Simulation summary

According to PBEsol, PtLiH (#123) has a phonon-limited resistivity at 300 K along the best direction, with spin-orbit coupling of 2.04 μΩ cm, a ratio of the highest to the lowest resistivity by direction, with spin-orbit coupling of 2.05, a phonon-limited resistivity at 77 K by Ziman's formula, with spin-orbit coupling of 0.44 μΩ cm, a rise of the phonon-limited resistivity with temperature at 300 K, with spin-orbit coupling of 0.499 % per K, a Drude lifetime of the electrons at 300 K, with spin-orbit coupling of 22.4 fs and a plasma energy in PBEsol, with spin-orbit coupling of 8.39 eV. At the PBEsol level, AlIr2Mg (#225) shows a phonon-limited resistivity at 300 K along the best direction, with spin-orbit coupling of 3.92 μΩ cm, a ratio of the highest to the lowest resistivity by direction, with spin-orbit coupling of 1, a phonon-limited resistivity at 77 K by Ziman's formula, with spin-orbit coupling of 0.64 μΩ cm, a rise of the phonon-limited resistivity with temperature at 300 K, with spin-orbit coupling of 0.367 % per K, a Drude lifetime of the electrons at 300 K, with spin-orbit coupling of 29.6 fs and a plasma energy in PBEsol, with spin-orbit coupling of 6.49 eV. According to PBEsol, Ba2Pt (R-3m) has a phonon-limited resistivity at 300 K along the best direction, with spin-orbit coupling of 25.04 μΩ cm, a ratio of the highest to the lowest resistivity by direction, with spin-orbit coupling of 1.3, a phonon-limited resistivity at 77 K by Ziman's formula, with spin-orbit coupling of 6.25 μΩ cm, a rise of the phonon-limited resistivity with temperature at 300 K, with spin-orbit coupling of 0.34 % per K, a Drude lifetime of the electrons at 300 K, with spin-orbit coupling of 30.5 fs and a plasma energy in PBEsol, with spin-orbit coupling of 2.43 eV. According to PBEsol, WKO3 (#221) has a phonon-limited resistivity at 300 K along the best direction, with spin-orbit coupling of 6.49 μΩ cm, a ratio of the highest to the lowest resistivity by direction, with spin-orbit coupling of 1 and a resistivity at 300 K of a square wire 8 nm wide, with spin-orbit coupling of 16.4 μΩ cm. According to PBEsol, PdTl (P6/mmm) has a phonon-limited resistivity at 300 K along the best direction, with spin-orbit coupling of 7.36 μΩ cm, a ratio of the highest to the lowest resistivity by direction, with spin-orbit coupling of 6.58, a phonon-limited resistivity at 77 K by Ziman's formula, with spin-orbit coupling of 3.62 μΩ cm, a rise of the phonon-limited resistivity with temperature at 300 K, with spin-orbit coupling of 0.343 % per K, a Drude lifetime of the electrons at 300 K, with spin-orbit coupling of 12.0 fs and a plasma energy in PBEsol, with spin-orbit coupling of 4.91 eV. According to PBEsol, TaP (tantalum phosphide) (#187) has a phonon-limited resistivity at 300 K along the best direction, with spin-orbit coupling of 16.97 μΩ cm, a ratio of the highest to the lowest resistivity by direction, with spin-orbit coupling of 2.24, a phonon-limited resistivity at 77 K by Ziman's formula, with spin-orbit coupling of 2.89 μΩ cm, a rise of the phonon-limited resistivity with temperature at 300 K, with spin-orbit coupling of 0.413 % per K, a Drude lifetime of the electrons at 300 K, with spin-orbit coupling of 63.5 fs and a plasma energy in PBEsol, with spin-orbit coupling of 1.69 eV. According to PBEsol, Ga2Th (#191) has a phonon-limited resistivity at 300 K along the best direction, with spin-orbit coupling of 18.34 μΩ cm, a ratio of the highest to the lowest resistivity by direction, with spin-orbit coupling of 1.69, a phonon-limited resistivity at 77 K by Ziman's formula, with spin-orbit coupling of 4.00 μΩ cm, a rise of the phonon-limited resistivity with temperature at 300 K, with spin-orbit coupling of 0.35 % per K, a Drude lifetime of the electrons at 300 K, with spin-orbit coupling of 39.1 fs and a plasma energy in PBEsol, with spin-orbit coupling of 2.43 eV. According to PBEsol, Hg2MgY (#225) has a phonon-limited resistivity at 300 K along the best direction, with spin-orbit coupling of 12.63 μΩ cm, a ratio of the highest to the lowest resistivity by direction, with spin-orbit coupling of 1, a phonon-limited resistivity at 77 K by Ziman's formula, with spin-orbit coupling of 2.67 μΩ cm, a rise of the phonon-limited resistivity with temperature at 300 K, with spin-orbit coupling of 0.34 % per K, a Drude lifetime of the electrons at 300 K, with spin-orbit coupling of 12.4 fs and a plasma energy in PBEsol, with spin-orbit coupling of 5.58 eV.